| compound | space group | system | method | result |
|---|---|---|---|---|
| Pt6CsTe2 | P4/mmm, No. 123 | - | r2SCAN+rVV10 | average volume per atom 21.9 Å³ per atom |
| V7TiC8 | Fm-3m, No. 225 | interstitial H | r2SCAN | E_bind (single H interstitial) -1.57 eV; ΔV_rel(H_i) 3.6 Å^3; ΔM_tot of the cell on adding one H atom 0.00 μ_B |